At the one-shot HSE06 on r²SCAN+rVV10 orbitals and geometries level, an m-HfO<sub>2</sub> (111) slab in vacuum (P21/c, 8 cation layers) (surface oxygen replaced by fluorine (2 F per O), 4 O exchanged per side per 49 Å²) (remark: not checked against measurements; the k-mesh can miss a band edge) shows an ionisation energy (mean of both faces) of 10.72 eV, an electron affinity (mean of both faces) of 4.88 eV and a calculated band gap (counting any surface states) of 5.83 eV.

At the HSE06 on r²SCAN+rVV10 geometries level, a free-standing (001) film of 6 cation layers cut from polar orthorhombic (Pca21) ZrO2 (polar axis c, with 1 × (F⁻ added on the positive face and H⁺ added on the negative face) per 27 Å² cell) (remark: not checked against measurements; sensitive to the arrangement of H; the k-mesh can miss a band edge) shows an ionisation energy (polarization's positive face) of 6.99 eV, an ionisation energy (polarization's negative face) of 7.18 eV, an electron affinity (polarization's positive face) of 2.28 eV, an electron affinity (polarization's negative face) of 2.47 eV and a calculated band gap (counting any surface states) of 4.71 eV.

At the one-shot HSE06 on r²SCAN+rVV10 orbitals and geometries level, an m-Hf<sub>0.5</sub>Zr<sub>0.5</sub>O<sub>2</sub> (100) slab in vacuum (P21/c, 6 cation layers) (cations ordered in alternating Hf and Zr planes, 2 NH<sub>3</sub> per surface, in-plane cell area 27 Å²) (remark: not checked against measurements; sensitive to the arrangement of H; the k-mesh can miss a band edge) shows an ionisation energy (mean of both faces) of 5.25 eV.